| compound | symmetry | functional | result |
|---|---|---|---|
| MoTiTe3F | P3m1, trigonal | r²SCAN+rVV10 | root-mean-square displacement of Ti along one axis at 0 K 0.048 Å; root-mean-square displacement of Mo along one axis at 0 K 0.033 Å; root-mean-square displacement of Te along one axis at 0 K 0.036 Å; root-mean-square displacement of F along one axis at 0 K 0.082 Å |
| NbS2Br2 | C2/m, monoclinic | r²SCAN+rVV10 | root-mean-square displacement of Nb along one axis at 0 K 0.036 Å; root-mean-square displacement of S along one axis at 0 K 0.054 Å; root-mean-square displacement of Br along one axis at 0 K 0.045 Å |
| AcHS | P6_3/mmc, hexagonal | r²SCAN | root-mean-square displacement of Ac along one axis at 0 K 0.030 Å; root-mean-square displacement of H along one axis at 0 K 0.140 Å; root-mean-square displacement of S along one axis at 0 K 0.052 Å |
| GdSeO3Cl | Pnma, orthorhombic | r²SCAN | root-mean-square displacement of Gd along one axis at 0 K 0.034 Å; root-mean-square displacement of Se along one axis at 0 K 0.041 Å; root-mean-square displacement of Cl along one axis at 0 K 0.068 Å; root-mean-square displacement of O along one axis at 0 K 0.067 Å |
| L10 MnGa | P4/mmm | r²SCAN | root-mean-square displacement of Mn along one axis at 0 K 0.044 Å; root-mean-square displacement of Ga along one axis at 0 K 0.041 Å |
| BaB2Se4 | Cc, monoclinic | r²SCAN+rVV10 | root-mean-square displacement of Ba along one axis at 0 K 0.046 Å; root-mean-square displacement of B along one axis at 0 K 0.060 Å; root-mean-square displacement of Se along one axis at 0 K 0.046 Å |
| PdBaSi | P2_13, cubic | r²SCAN | root-mean-square displacement of Ba along one axis at 0 K 0.040 Å; root-mean-square displacement of Pd along one axis at 0 K 0.040 Å; root-mean-square displacement of Si along one axis at 0 K 0.053 Å |
| AuSe2O5 | C2/c, monoclinic | r²SCAN+rVV10 | root-mean-square displacement of Au along one axis at 0 K 0.036 Å; root-mean-square displacement of Se along one axis at 0 K 0.041 Å; root-mean-square displacement of O along one axis at 0 K 0.064 Å |
| SrFeF5 | C2/c | r²SCAN+U | root-mean-square displacement of Sr along one axis at 0 K 0.041 Å; root-mean-square displacement of Fe along one axis at 0 K 0.041 Å; root-mean-square displacement of F along one axis at 0 K 0.074 Å |
| CdNa2TeS | P3m1, trigonal | r²SCAN+rVV10 | root-mean-square displacement of Na along one axis at 0 K 0.075 Å; root-mean-square displacement of Cd along one axis at 0 K 0.046 Å; root-mean-square displacement of Te along one axis at 0 K 0.042 Å; root-mean-square displacement of S along one axis at 0 K 0.058 Å |
| double perovskite InBa2SbO6 | - | r²SCAN | root-mean-square displacement of Ba along one axis at 0 K 0.035 Å; root-mean-square displacement of In along one axis at 0 K 0.030 Å; root-mean-square displacement of Sb along one axis at 0 K 0.027 Å; root-mean-square displacement of O along one axis at 0 K 0.062 Å |
| KMg(NH)(NH2) | Pnma | r²SCAN | root-mean-square displacement of K along one axis at 0 K 0.069 Å; root-mean-square displacement of Mg along one axis at 0 K 0.056 Å; root-mean-square displacement of N along one axis at 0 K 0.073 Å; root-mean-square displacement of H along one axis at 0 K 0.165 Å |